First-principles data

formula & functional & remark & BDE_298 [kJ mol⁻¹] \\
\hline
gas-phase reaction VCl3(SH) → VCl3 + SH & r2SCAN-D4//PBE0-D3(BJ) & not checked against measurements & 257.0 \\